crystal  system  method  remark  result
oxygen vacancy near the interface of nitridation-treated SiO₂ on the polar surfaces of 4H-SiC  2.1 Å into the amorphous SiO2 from interface 1, the Si face, (0001), of 4H-SiC against nitrided SiO2, total charge 0, reaction: Si-Si + H2O → Si-OH + H-Si  r2SCAN+rVV10  one path at one site in one model; not checked against measurements  forward barrier height 0.75 eV; backward barrier 2.60 eV; reaction energy -1.86 eV
pristine Si-O bond near the interface of a HfO₂/SiO₂ stack on the Si(110) substrate  1.0 Å into the amorphous SiO2 from interface 1, the upper (110) face of Si against SiO2, total charge 0, reaction: among the atoms of Si-O + HF, a step that breaks O-H and F-H and forms O-H, Si-F, O-Hf and Si-F  RPBE  one path at one site in one model; a more direct path may be much lower; not checked against measurements  forward barrier height 0.87 eV; backward barrier 0.40 eV
Si DB (back-bond neighbors: 1 Ge, 1 O, 1 Si) near the SiO₂/strained Si₀.₅Ge₀.₅(001) interface (in-plane lattice constant of Si)  0.7 Å into the Si0.5Ge0.5 from interface 2, total charge 0, reaction: Si• + HF → Si-F + H  RPBE  one path at one site in one model; the released atom ends up bonded, not free; an end point may not be fully relaxed; the climb out of an intermediate well exceeds this barrier; more than one step, with one saddle converged; the path dips below its start; not checked against measurements  forward barrier height 0.11 eV
unsaturated Ga bond with As_2O back-bonds near the interface of Al₂O₃ on cation-terminated In₀.₅Ga₀.₅As(001)  0.5 Å into the In0.5Ga0.5As from interface 1, the upper cation-terminated (001) face of In0.5Ga0.5As against Al2O3, total charge 0, reaction: Ga-H + HF → Ga-F + H2  HSE06  one path at one site in one model; not checked against measurements  forward barrier height 0.47 eV; backward barrier 0.95 eV; reaction energy -0.48 eV
regular Si-Si bond near the SiO₂/Si(001) interface (model 3)  1.6 Å into the Si from interface 1, total charge 0, reaction: Si-Si + H2S → Si-SH + H-Si  RPBE  one path at one site in one model; an end point may not be fully relaxed; more than one step, with one saddle converged; not checked against measurements  forward barrier height 2.02 eV